Zn3SeTe2 [P3m1] was studied in GGA-PBEsol, where its orientationally averaged effective hole mass (harmonic average) equals 0.185 m0.

Na2CO3 [P63/mmc] (ε_biax = +4.5% in the (0001) plane) was studied in WC (remark: doubtful), where its orientationally averaged effective hole mass (harmonic average) equals 2.401 m0.

Within TPSS, zinc-blende CdS [F-43m] (+3% biaxial strain in the (111) plane, other dimensions held) is found to have an orientationally averaged effective hole mass (harmonic average) of 0.339 m0, a strain energy of 17.10 meV atom⁻¹ and an average in-plane stress (σxx + σyy)/2 (tensile > 0) of 3.285 GPa. In experiments on unstrained CdS (wurtzite, zincblende), the hole mass is 0.8 m_e (300 K).

Within GGA-PBE, HfSiZr2O8 [I-42m] is found to have an orientationally averaged effective hole mass (harmonic average) of 2.148 m0.